DFT results

Task: estimate the PW91 result for the (001) surface of TiSe (Pnma) (15.7 Å film).
Answer: work function 3.98 eV

Q: What does SevenNet-0 (machine-learned potential) give for the (110) surface of AlNiRuTa (P4mm) (4.3-Å-thick slab)?
A: The surface energy is 1.66 J/m2.

Task: estimate the HSE06+D3(BJ) result for the (110) surface of InSc3YN5 (I4mm) (9.2-Å-thick slab).
Answer: calculated smallest direct gap 1.802 eV

Task: estimate the PBEsol result for a neutral phosphorus vacancy defect in B3PSb2 (P3m1) (54-atom supercell under +1% (0001) biaxial strain ({111} of the parent cubic lattice)).
Answer: mean outward shift of the defect site's first shell of neighbours 0.313 Å and largest shift of a host atom 0.443 Å

Q: What does r2SCAN give for the (110) surface of Heusler SnCo2Ti (Fm-3m) (4.2-Å-thick slab) (remark: doubtful)?
A: The net magnetic moment is 0.21 μB/atom.

Task: estimate the HSE06@PBE result for GaTlSeTe (P4/mbm).
Answer: calculated smallest direct gap 1.112 eV

Task: estimate the PBEsol result for phosphorus on the oxygen site in BCT-ZnO (1-in-16 replacement).
Answer: net spin moment of the cell 1 μB and largest spin moment on one atom 0.220 μB

Q: What does r2SCAN give for Mg substituting for Al (site 7 of 7) in Al7P2As5 (R3m) (1 in 28)?
A: The lattice constant a is 3.974 Å, the lattice constant c is 68.51 Å, the mean distance from the doped site to its 4 nearest neighbours is 2.559 Å and the change in volume per atom is 0.515 %.

Q: What does PBE+D3(BJ) give for a neutral Se vacancy (site 1 of 3) in Ga4Se3S (P3m1) (32-atom cell, from the pure elements)?
A: The formation energy is 2.80 eV.

Q: What does SevenNet-l3i5 (machine-learned potential) give for delta-NbN?
A: The highest zone-centre vibration of the computed cell is 472.6 cm⁻¹.

Q: What does HSE06@PBE give for the (111) surface of strontiofluorite (SrF2) (10.1-Å-thick slab)?
A: The electron affinity is 1.17 eV.

Task: estimate the PET-OMat-S (machine-learned potential) result for the (100) surface of Ag3Ni2 (C2/m) (3.8-Å-thick slab).
Answer: surface energy 1.19 J/m2

Q: What does PBE give for In substituting for Ge (site 2 of 3) in Ge3Si3N8 (Cc) (1 in 6) (remark: doubtful: the moment doesn't fit the electron count, so bands are partly filled on this k-mesh)?
A: The net spin moment of the cell is 0.898 μB and the largest spin moment on one atom is 0.081 μB.

Q: What does PBE+D3(BJ) give for a neutral selenium-on-sulfur antisite in WNbSSe3 (P3m1) (24-atom supercell, elemental reference states)?
A: The formation energy is 0.46 eV.

Q: What does rVV10 give for 1T-TiSSe?
A: The density of states at the Fermi level is 0.214 states/eV per atom and the mean Fermi velocity is 2.908 10⁵ m/s.

Task: estimate the PBE0@PBE result for the (100) surface of delta-ZnCl2 (12.8-Å-thick slab).
Answer: ionization energy 8.59 eV